K₂GeO₂S in #12 by r2SCAN shifted to the HSE06 gap => direct absorption onset at α = 1 μm⁻¹ 4.56 eV, calculated offset of the absorption onset above the band gap 0.27 eV, direct absorption onset at α = 10 μm⁻¹ 5.55 eV, linear absorption coefficient (direct transitions, 589 nm) 0.00 per μm, photovoltaic efficiency limit of a 0.5 μm film from direct optical transitions 0.0 %
CaMgBe₂H₈ in #147 by r2SCAN shifted to the HSE06 gap => direct absorption onset at α = 1 μm⁻¹ 5.52 eV, calculated offset of the absorption onset above the band gap 0.33 eV, direct absorption onset at α = 10 μm⁻¹ 5.58 eV, linear absorption coefficient (direct transitions, 589 nm) 0.00 per μm, photovoltaic efficiency limit of a 0.5 μm film from direct optical transitions 0.0 %
LaAlGe₂O₇ in #14 by r2SCAN shifted to the HSE06 gap => direct absorption onset at α = 1 μm⁻¹ 5.83 eV, calculated offset of the absorption onset above the band gap 0.49 eV, direct absorption onset at α = 10 μm⁻¹ 6.63 eV, linear absorption coefficient (direct transitions, 589 nm) 0.00 per μm, photovoltaic efficiency limit of a 0.5 μm film from direct optical transitions 0.0 %
K6OSe2 in P-3m1 by r2SCAN+rVV10 shifted to the HSE06 gap => direct absorption onset at α = 1 μm⁻¹ 2.87 eV, calculated offset of the absorption onset above the band gap 0.05 eV, direct absorption onset at α = 10 μm⁻¹ 3.80 eV, linear absorption coefficient (direct transitions, 589 nm) 0.00 per μm, photovoltaic efficiency limit of a 0.5 μm film from direct optical transitions 5.8 %
CsAgPtF₆ in #149 by r2SCAN shifted to the HSE06 gap => direct absorption onset at α = 1 μm⁻¹ 4.38 eV, calculated offset of the absorption onset above the band gap 0.01 eV, direct absorption onset at α = 10 μm⁻¹ 4.44 eV, linear absorption coefficient (direct transitions, 589 nm) 0.00 per μm, photovoltaic efficiency limit of a 0.5 μm film from direct optical transitions 0.0 %
BaGe6N8 in Imm2 by r2SCAN shifted to the HSE06 gap => direct absorption onset at α = 1 μm⁻¹ 4.61 eV, calculated offset of the absorption onset above the band gap 0.42 eV, direct absorption onset at α = 10 μm⁻¹ 4.72 eV, linear absorption coefficient (direct transitions, 589 nm) 0.00 per μm, photovoltaic efficiency limit of a 0.5 μm film from direct optical transitions 0.0 %
PbCdMnCl₆ in #163 by r2SCAN+U+rVV10 shifted to the HSE06 gap => direct absorption onset at α = 1 μm⁻¹ 4.52 eV, calculated offset of the absorption onset above the band gap 0.11 eV, direct absorption onset at α = 10 μm⁻¹ 4.86 eV, linear absorption coefficient (direct transitions, 589 nm) 0.00 per μm, photovoltaic efficiency limit of a 0.5 μm film from direct optical transitions 0.0 %
CaBi6O4(AsO4)4 in P-1 by r2SCAN shifted to the HSE06 gap with spin–orbit coupling => direct absorption onset at α = 1 μm⁻¹ 4.35 eV, calculated offset of the absorption onset above the band gap 0.08 eV, direct absorption onset at α = 10 μm⁻¹ 4.55 eV, linear absorption coefficient (direct transitions, 589 nm) 0.00 per μm, photovoltaic efficiency limit of a 0.5 μm film from direct optical transitions 0.0 %
NiSbF₅ in #2 by r2SCAN+U shifted to the HSE06 gap => direct absorption onset at α = 1 μm⁻¹ 5.46 eV, calculated offset of the absorption onset above the band gap 0.10 eV, direct absorption onset at α = 10 μm⁻¹ 6.14 eV, linear absorption coefficient (direct transitions, 589 nm) 0.00 per μm, photovoltaic efficiency limit of a 0.5 μm film from direct optical transitions 0.0 %
hydrogen sulphide in #142 by r2SCAN+rVV10 shifted to the HSE06 gap => direct absorption onset at α = 1 μm⁻¹ 5.24 eV, calculated offset of the absorption onset above the band gap 0.80 eV, direct absorption onset at α = 10 μm⁻¹ 5.79 eV, linear absorption coefficient (direct transitions, 589 nm) 0.00 per μm, photovoltaic efficiency limit of a 0.5 μm film from direct optical transitions 0.0 %
Cs₂La₂HfSe₆ in #12 by r2SCAN+rVV10 shifted to the HSE06 gap => direct absorption onset at α = 1 μm⁻¹ 3.08 eV, calculated offset of the absorption onset above the band gap 0.43 eV, direct absorption onset at α = 10 μm⁻¹ 3.26 eV, linear absorption coefficient (direct transitions, 589 nm) 0.00 per μm, photovoltaic efficiency limit of a 0.5 μm film from direct optical transitions 3.3 %
RbTiP2O7 in P21/c by r2SCAN+U shifted to the HSE06 gap => direct absorption onset at α = 1 μm⁻¹ 4.99 eV, calculated offset of the absorption onset above the band gap 1.88 eV, direct absorption onset at α = 10 μm⁻¹ 6.08 eV, linear absorption coefficient (direct transitions, 589 nm) 0.00 per μm, photovoltaic efficiency limit of a 0.5 μm film from direct optical transitions 0.8 %
AgVO(AsO4) in P21/c by r2SCAN+U shifted to the HSE06 gap => direct absorption onset at α = 1 μm⁻¹ 3.00 eV, calculated offset of the absorption onset above the band gap 0.08 eV, direct absorption onset at α = 10 μm⁻¹ 3.64 eV, linear absorption coefficient (direct transitions, 589 nm) 0.00 per μm, photovoltaic efficiency limit of a 0.5 μm film from direct optical transitions 4.6 %
NaLiCu2F8 in I422 by r2SCAN shifted to the HSE06 gap => direct absorption onset at α = 1 μm⁻¹ 4.04 eV, calculated offset of the absorption onset above the band gap 0.20 eV, direct absorption onset at α = 10 μm⁻¹ 4.15 eV, linear absorption coefficient (direct transitions, 589 nm) 0.00 per μm, photovoltaic efficiency limit of a 0.5 μm film from direct optical transitions 0.0 %
C₁₄H₂₀Cl₄N₂O₄U in #2 by r2SCAN+rVV10 shifted to the HSE06 gap => direct absorption onset at α = 1 μm⁻¹ 4.24 eV, calculated offset of the absorption onset above the band gap 0.21 eV, direct absorption onset at α = 10 μm⁻¹ 4.89 eV, linear absorption coefficient (direct transitions, 589 nm) 0.00 per μm, photovoltaic efficiency limit of a 0.5 μm film from direct optical transitions 0.0 %
Ba₂AcNpO₆ in #14 by r2SCAN shifted to the HSE06 gap => direct absorption onset at α = 1 μm⁻¹ 4.17 eV, calculated offset of the absorption onset above the band gap 0.97 eV, direct absorption onset at α = 10 μm⁻¹ 5.64 eV, linear absorption coefficient (direct transitions, 589 nm) 0.00 per μm, photovoltaic efficiency limit of a 0.5 μm film from direct optical transitions 0.3 %
CsBeF₃ in #62 by r2SCAN shifted to the HSE06 gap => direct absorption onset at α = 1 μm⁻¹ 9.25 eV, calculated offset of the absorption onset above the band gap 0.33 eV, direct absorption onset at α = 10 μm⁻¹ 10.16 eV, linear absorption coefficient (direct transitions, 589 nm) 0.00 per μm, photovoltaic efficiency limit of a 0.5 μm film from direct optical transitions 0.0 %
Na2PtO2 in Immm by r2SCAN shifted to the HSE06 gap => direct absorption onset at α = 1 μm⁻¹ 3.32 eV, calculated offset of the absorption onset above the band gap 0.23 eV, direct absorption onset at α = 10 μm⁻¹ 3.60 eV, linear absorption coefficient (direct transitions, 589 nm) 0.00 per μm, photovoltaic efficiency limit of a 0.5 μm film from direct optical transitions 2.0 %
La(SH)₂Br in #11 by r2SCAN shifted to the HSE06 gap => direct absorption onset at α = 1 μm⁻¹ 4.08 eV, calculated offset of the absorption onset above the band gap 0.40 eV, direct absorption onset at α = 10 μm⁻¹ 4.30 eV, linear absorption coefficient (direct transitions, 589 nm) 0.00 per μm, photovoltaic efficiency limit of a 0.5 μm film from direct optical transitions 0.0 %
La(NO₃)₃ in #14 by r2SCAN+rVV10 shifted to the HSE06 gap => direct absorption onset at α = 1 μm⁻¹ 5.53 eV, calculated offset of the absorption onset above the band gap 0.22 eV, direct absorption onset at α = 10 μm⁻¹ 6.47 eV, linear absorption coefficient (direct transitions, 589 nm) 0.00 per μm, photovoltaic efficiency limit of a 0.5 μm film from direct optical transitions 0.0 %
MgMn₅Cl₁₂ in #12 by r2SCAN+U+rVV10 shifted to the HSE06 gap => direct absorption onset at α = 1 μm⁻¹ 5.52 eV, calculated offset of the absorption onset above the band gap 0.89 eV, direct absorption onset at α = 10 μm⁻¹ 6.52 eV, linear absorption coefficient (direct transitions, 589 nm) 0.00 per μm, photovoltaic efficiency limit of a 0.5 μm film from direct optical transitions 0.0 %
LiCd2MoF8 in Cmmm by r2SCAN+U shifted to the HSE06 gap => direct absorption onset at α = 1 μm⁻¹ 5.78 eV, calculated offset of the absorption onset above the band gap 2.78 eV, direct absorption onset at α = 10 μm⁻¹ 6.69 eV, linear absorption coefficient (direct transitions, 589 nm) 0.00 per μm, photovoltaic efficiency limit of a 0.5 μm film from direct optical transitions 0.1 %
BaPb2Cl6 in P-31m by r2SCAN+rVV10 shifted to the HSE06 gap => direct absorption onset at α = 1 μm⁻¹ 4.98 eV, calculated offset of the absorption onset above the band gap 0.41 eV, direct absorption onset at α = 10 μm⁻¹ 5.30 eV, linear absorption coefficient (direct transitions, 589 nm) 0.00 per μm, photovoltaic efficiency limit of a 0.5 μm film from direct optical transitions 0.0 %
AgBi(SeO₄)₂ in #82 by r2SCAN shifted to the HSE06 gap with spin–orbit coupling => direct absorption onset at α = 1 μm⁻¹ 3.03 eV, calculated offset of the absorption onset above the band gap 0.07 eV, direct absorption onset at α = 10 μm⁻¹ 3.70 eV, linear absorption coefficient (direct transitions, 589 nm) 0.00 per μm, photovoltaic efficiency limit of a 0.5 μm film from direct optical transitions 4.1 %